## Sc2Co2Sn in C2/c
r2SCAN results
mean Bader charge on scandium atoms: 1.50 e
mean Bader charge on cobalt atoms: -1.09 e
mean Bader charge on tin atoms: -0.84 e

## AgPdTe4 in P2/m
r2SCAN+rVV10 results
mean Bader charge on silver atoms: 0.11 e
mean Bader charge on palladium atoms: -0.18 e
mean Bader charge on tellurium atoms: 0.02 e

## FeCu3Al4 in P4/mmm
r2SCAN results
formation enthalpy: -0.22 eV/atom

## HfTi2Ni3PdAs4 in Pm
r2SCAN results
occupation n_4d per Pd atom: 9.2
Pd 4d-band center vs. EF (occupied states): -3.87 eV
occupation n_4s per As atom: 1.6
As 4s-band center vs. EF (occupied states): -12.27 eV
occupation n_4p per As atom: 3.8
As 4p-band center vs. EF (occupied states): -4.44 eV

## C11H15ClN4O2 in P-1
r2SCAN with spin–orbit coupling results
r2SCAN+SOC band gap: 2.30 eV

## Rb2KMg2F7 in I4/mmm
r2SCAN results
calculated electronic band gap: 7.52 eV

## La4RuPd in C2/c
r2SCAN results
occupation n_4d per Pd atom: 9.2
Pd 4d-band center vs. EF (occupied states): -3.37 eV

## LaTa7O19 in P-6c2
r2SCAN results
elastic stiffness constant C11: 247 GPa
elastic stiffness constant C12: 241 GPa
elastic stiffness constant C13: 103 GPa
elastic stiffness constant C33: 424 GPa
elastic stiffness constant C44: 81.0 GPa

## CaFe12B6 in R-3m
r2SCAN results
net magnetization: 1.54 T
spin polarisation at the Fermi level: -31 %

## L12 Pt3Ga in Pm-3m
r2SCAN results
bare plasma frequency ωpl: 4.13 eV
rms electron group velocity at EF: 3.75 ×10⁵ m/s
ρ0λ product: 11.3 ×10⁻¹⁶ Ω m²

## MgB2C2 in Pnnm
r2SCAN results
K0: 147 GPa

## Sc4GaTeSe2 in P2/m
r2SCAN results
EFG Vzz (Ga): 2.75 ×10²¹ V/m²
EFG asymmetry (Ga): 0.57
magnitude of the Ga quadrupole coupling constant: 11.4 MHz
highest Ga NQR frequency: 5.98 MHz
EFG Vzz (Te): 3.42 ×10²¹ V/m²
EFG asymmetry (Te): 0.47

## Sc4Bi2SbAs in P2/m
r2SCAN+rVV10 results
CIE 1976 lightness: 71
CIELAB a* (+ red, − green): 1
color parameter b*: -6
C*: 7

## CNS2F5 in P-1
r2SCAN+rVV10 shifted to the HSE06 gap results
calculated onset energy in excess of the band gap Eg: 0.07 eV
lowest photon energy with direct absorption coefficient α_dir ≥ 10 μm⁻¹: 4.65 eV
α_dir(589 nm): 0.00 per μm
η_max of an ideal 0.5 μm thick solar cell (direct transitions only): 0.0 %

## Ni3AuZn2 in P4/mmm
r2SCAN results
first-neighbor distance r(Ni–Zn): 2.44 Å
first-neighbor distance r(Ni–Au): 2.67 Å

## Sc4CoIr2 in R-3m
r2SCAN results
occupation n_3d per Sc atom: 1.9
Sc 3d-band center vs. EF (occupied states): -2.04 eV
occupation n_3d per Co atom: 7.9
Co 3d-band center vs. EF (occupied states): -1.57 eV
occupation n_5d per Ir atom: 8.2
Ir 5d-band center vs. EF (occupied states): -2.82 eV

## Sr5V3O13 in P6_3/m
r2SCAN results
conduction-band effective mass: 20.00 m_0

## NaUSn2S6 in R3
r2SCAN+rVV10 results
formation enthalpy: -0.94 eV/atom

## NpPtPH in P3m1
r2SCAN results
site-projected magnetic moment of Np: 3.33 μ_B
site-projected magnetic moment of P: -0.05 μ_B

## Ga3Al8 in C2/m
r2SCAN results
ρλ figure of merit along the worst transport axis: 6.55 ×10⁻¹⁶ Ω m²

## Mg3RhPd2 in P-3m1
r2SCAN results
volume per atom: 15.2 Å3/atom

## Y4SiAsS2 in P2/m
r2SCAN results
formation enthalpy: -1.85 eV/atom

## Sr4P3 in I-43d
r2SCAN+rVV10 results
occupation n_3p per P atom: 4.8
P 3p-band center vs. EF (occupied states): -0.87 eV

## Pd4Pt7Sb in C2/m
r2SCAN results
DOS(EF): 1.16 per eV per atom

## Ra2CuSi2O7 in P-42_1m
r2SCAN+U results
volume per atom: 16.0 Å3/atom

## Li2PaWO6 in P-1
HSE06 results
calculated Eg^dir: 1.24 eV

## ScZrNiRu in F-43m
r2SCAN results
first-neighbor distance r(Sc–Ni): 2.78 Å
first-neighbor distance r(Sc–Ru): 2.78 Å
first-neighbor distance r(Zr–Ni): 2.78 Å

## C12H9FN2O in Cc
r2SCAN+rVV10 results
occupation n_2p per N atom: 3.7
normalized first moment of the occupied N 2p projected density of states about the VBM: -4.70 eV
occupation n_2p per F atom: 5.3
normalized first moment of the occupied F 2p projected density of states about the VBM: -5.75 eV

## CuTi2O2(PO4)2 in P2_1/c
r2SCAN results
DOS effective mass md* of the conduction band: 13 m_0
conduction-band effective DOS at 300 K: 1.2e+21 cm⁻³
spacing of the two lowest conduction bands in the spin channel of the CBM: 1.17 eV
hole mass: 47 m_0
hole DOS mass mdh: 22 m_0
effective density of states in the valence band at 300 K: 2.6e+21 cm⁻³

## Ti9NbAl2 in P4/mmm
r2SCAN results
magnitude of the Al quadrupole coupling constant: 1.17 MHz
highest Al NQR frequency: 0.351 MHz

## Ca2Ga3Si in Cm
r2SCAN results
position of the reflectivity dip: 570 nm
R_min at the reflectivity dip: 47 %

## Pd4AuIn in C2/m
r2SCAN results
N(EF) including spin-orbit coupling: 0.40 per eV per atom